Calculated properties

amorphous phase of In-Ga-Zn-O with 4:1:1 cation stoichiometry, O atom (of a hydroxyl; neighbours Zn at 2.02 Å (which has 4 O), In at 2.25 Å (5 O), In at 2.40 Å (5 O); H at 0.992 Å; 0.99 Å from the defect) at interstitial H (charge +1; as a hydroxyl; nearest metals Zn at 2.5 Å, In at 2.6 Å, Ga at 2.6 Å, In at 2.7 Å and In at 3.0 Å)
functional: DFT (r2SCAN)
remark: not checked against measurements; a learned potential made the glass; without the cell's charged background, about 0.2 eV higher per unit of positive charge; with the core hole its sign may differ
ΔE_B(O 1s, initial state) with respect to the pristine-film O average: 0.88 eV
initial-state O 1s core-level binding energy shift relative to the same atom in the defect-free structure: 0.85 eV

Mn at the (10-11)[1-210] symmetric tilt grain boundary in hcp Ru, sitting substitutionally on Ru positions, solute excess counted as 2.53 solute atoms per nm²
functional: DFT (r2SCAN)
minimum Mn-Ru distance: 2.51 Å
Mn solute Bader net charge: 0.66 e
segregation-induced normal expansion of the grain boundary, relative to the undecorated boundary: -0.02 Å

dried a-SiO2 with strained, exposed Si atoms and 1.4 free OH groups per nm², Hf atom (bonded to 4 F, and to 3 O of the surface) of intact adsorbed HfF4, 0.69 nm⁻² coverage
functional: HSE06 ΔSCF on r2SCAN+rVV10 geometries
remark: not checked against measurements; one small patch, and a learned potential made the glass; the surface is metastable, as it has a lower form; partly dissociated, with a bond stretched by over 18%; at best metastable, as a reacted form is lower; less sure for a transition metal in a compound
hafnium 4f7/2 core-electron binding energy shift (ΔCEBE) from Hf bonded to 4 F in gaseous HfF4: -1.41 eV

one Ca atom on a free-standing 1H-TaS2 sheet with an isolated Ta vacancy
functional: r2SCAN+rVV10 on rev-vdW-DF2 geometries
remark: not checked against measurements; leaving the opening costs more; noisy, as this method makes the sheet falsely magnetic
barrier to cross the sheet from its most stable binding site: 1.14 eV